First-principles data

optB88-vdW//r²SCAN+rVV10 run on amorphous HfO2 with 6.7 OH per 100 Å² of surface, reaction [C4H9S]* + ZnEt2 → Et* + [C4H9S]ZnEt (ZnEt2 = diethylzinc) at a full inhibitor layer of butanethiol (bound by BuSH + OH* → C4H9S* + H2O; 3.3 per nm²), 1.19 nm² cell (remark: not checked against measurements; in the adsorbed product the ligand only bridges to the surface; one patch of a glass that a learned potential made) finished: reaction energy with the products still adsorbed, referenced to the separated reactants = -0.06 eV
optB88-vdW//r²SCAN+rVV10 run on bare TiN(100), reaction LaCp3 → C15H14La* + H* (by C-H scission, with the H going to the surface's N; LaCp3 = tris(cyclopentadienyl)lanthanum), 1.16 nm² cell (remark: not checked against measurements) finished: reaction energy with the products still adsorbed, referenced to the separated reactants = -0.49 eV
transition-state theory on optB88-vdW//r²SCAN+rVV10 run on bare W(110) surface, (cyclopentadienyl)tris(dimethylamido)hafnium adsorbed on a full inhibitor layer of aniline (bound by aniline → C6H6N* + ½ H2; 2.7 per nm²), 1.48 nm² cell, gas at 10 Pa (remark: not checked against measurements; with estimated vibrations) finished: log10 of the equilibrium fractional coverage of the molecular (non-dissociated) precursor state at 250 °C, ignoring its reactions = -5.3
transition-state theory on HSE06-D3(BJ)//r²SCAN+rVV10 run on methylated amorphous SiO2 with 2.8 × 10¹⁴ Si-CH3/cm² and 1.4 × 10¹⁴ OH/cm² (SiOCH model), reaction O-H* + Si(NCO)4 → O-Si(NCO)3* + HNCO at a full inhibitor layer of (dimethylamino)trimethylsilane (bound by SiMe3(NMe2) + H* → SiC3H9* + C2H7N; 0.7 per nm²), 1.45 nm² cell, gas at 10 Pa (remark: not checked against measurements; one patch of a glass that a learned potential made; the slab may have a lower form; with estimated vibrations) finished: Arrhenius activation energy of the surface reaction starting from the adsorbed state at 250 °C = 1.80 eV, decadic logarithm of the rate coefficient in s⁻¹ for reaction out of the adsorbed state at 250 °C = -6.3, common logarithm of the rate coefficient for the reverse process (per second) at 250 °C = -4.3, Arrhenius desorption energy E_des of the gaseous product, T = 250 °C = 0.27 eV, log10[k_des(product) (s⁻¹)] at 250 °C = 12.6, log10 of the reactive sticking probability at 250 °C = -17.0